Computed values

SrOsF6 (R-3, rhombohedral), on the lattice of BaOsF6 | HISS | magnetic moment: 0.25 μ_B/atom